Simulation summary

| Formula | System | Functional | Result |
|---|---|---|---|
| TS2 structure on the Ge–O cleavage pathway of Ge(OH)$_{3}$-OGe(OH)$_{3}$ (a molecular model of GeO$_{2}$) reacting with H$_{3}$PO$_{4}$ in water | 4 further explicit waters, etchant at 1 mol/L, associative path; at this point: H transfer | ωB97M-V/SMD//B3LYP-D4 | Wiberg bond order (WBO) of the germanium–oxygen bond to the leaving group 0.42; IAO-derived charge of the germanium center 1.74 e; IAO-derived partial atomic charge on the O being displaced -0.84 e |
| first transition state in the aqueous cleavage of the Ge-O bond of Ge(OH)3-OSiH3 (a cluster model of SiGe's oxide) by water | 1 further explicit water, in pure water, associative path; at this point: Ge-O forms | ωB97M-V/SMD//B3LYP-D4 | Wiberg bond order (WBO) of the germanium–oxygen bond to the leaving group 0.71; IAO-derived charge of the germanium center 1.78 e; IAO-derived partial atomic charge on the O being displaced -0.99 e; Ge-O WBO (bond being formed) 0.10 |